r2SCAN+rVV10 gives monoclinic (P21/c) Hf0.5Zr0.5O2 with Ba on 6.25% of the cation sites and Ta on 12.5% of the cation sites (stress-free, one quasi-random Hf13Zr13Ta4Ba2O64 cell) (remark: the monoclinic phase is strongly distorted) an effective coordination number around Ba of 7.3, a mean bond length of barium atoms of 2.530 Å, an effective coordination number around O of 3.0 and a mean bond length of oxygen atoms of 2.110 Å.
r2SCAN+rVV10 predicts that polar orthorhombic (Pca21) Hf₀.₅Zr₀.₅O₂ with Ba on 3.12% of the cation sites and compensating vacancies on 1.56% of the O sites ((001) film, +3% epitaxial strain, one Zr₁₆Hf₁₅BaO₆₃ SQS supercell) has an effective coordination number around Ba of 7.1, a mean bond length of barium atoms of 2.629 Å, an effective coordination number around Hf of 6.2, a mean bond length of hafnium atoms of 2.132 Å, an effective coordination number around Zr of 6.3 and a mean bond length of zirconium atoms of 2.152 Å.
r2SCAN+rVV10 predicts that polar orthorhombic (Pca21) ZrO₂ with Ba on 3.12% of the cation sites and compensating vacancies on 1.56% of the O sites (coherent with the (111) plane of the polar phase at -1% biaxial strain, in its own most stable orientation, one SQS supercell (Zr₃₁BaO₆₃)) has an effective coordination number around Ba of 6.9, a mean bond length of barium atoms of 2.593 Å, an effective coordination number around Zr of 6.6, a mean bond length of zirconium atoms of 2.137 Å, an effective coordination number around O of 3.3 and a mean bond length of oxygen atoms of 2.137 Å.
r2SCAN+rVV10 predicts that Ba-doped monoclinic HfO₂ (P21/c) with Ba on 3.12% of cation sites and charge-compensating vacancies on 1.56% of O sites (coherent with the (001) plane of the polar phase at -1% biaxial strain, in its own most stable orientation, one SQS supercell (Hf₃₁BaO₆₃)) has an effective coordination number around Ba of 5.8, a mean bond length of barium atoms of 2.536 Å, an effective coordination number around Hf of 6.6, a mean bond length of hafnium atoms of 2.115 Å, an effective coordination number around O of 3.3 and a mean bond length of oxygen atoms of 2.115 Å.